Crystal  Space group  System  Functional  Result  experiment
Zr3VRu4  Im-3m  -  DFT (PBEsol)  DOS within ~0.4 eV of EF 0.934 states/eV per atom; spin polarization near the Fermi level 26.78 %; polycrystalline shear modulus in the Voigt-Reuss-Hill approximation 81.07 GPa; E_VRH 215.3 GPa; highest Γ-point phonon frequency of the simulation cell 254.9 1/cm; maximum spin magnetic moment on a single atom 0.590 μB  -
fluorite CaF₂  -  started as Immm  DFT (PBEsol)  formation energy -4.0 eV/atom  formation enthalpy -1228 kJ/mol, or -4.2425 eV/atom (298 K)
NbRuSi  I4mm, tetragonal  -  r2SCAN meta-GGA  ρλ perpendicular to the c-axis 10.21 10⁻¹⁶ Ω m²; c-axis resistivity–mean free path product 14.53 10⁻¹⁶ Ω m²  -
ordered Mg₀.₅Zn₀.₅O  Pmn2₁, orthorhombic  -  TPSS  V/N 13 Å³ per atom  -
L12 TaCo₃  Pm-3m, cubic  -  DFT (PBEsol)  DOS within ~0.4 eV of EF 1.059 states/eV per atom; highest Γ-point phonon frequency of the simulation cell 288.7 1/cm  -
LaAu2ZnSi  I-4m2  on the lattice of LaAu2ZnAl  PBEsol+D3  DOS within ~0.2 eV of EF 0.440 states/eV per atom  -
ScYTl₂Te₃S  Pm, monoclinic  -  WC  V/N 30 Å³ per atom  -
TiNbCN  P-3m1, trigonal  on the lattice of TiMoCN  revTPSS  calculated band gap Eg 0.0 eV  -
Mg5HgSe4Te2  P3m1  -  TASK  CBM effective mass 0.24 m0  -
KLi₄CuO₂Se  P4/mmm, tetragonal  -  r2SCAN meta-GGA  CBM effective mass 0.97 m0  -
CaMgS2  R-3m  -  HSE06+BSE  exciton binding energy (lowest direct state) 0.412 eV; BSE refractive index at 589 nm 2.406  -
CaMgSeS  Amm2, orthorhombic  -  DD-r2SCANH  calculated band gap Eg 4.5 eV  -